Simulation summary

## Zn(H₂PO₄)₂·2H₂O (P2₁/c)
r2SCAN+rVV10 results
energy of exfoliation: 31.9 meV Å⁻²
exfoliation energy per atom: 65 meV/atom
rigid-layer exfoliation energy: 64.5 meV Å⁻²
monolayer ionization energy: 6.97 eV
1L electron affinity: 1.28 eV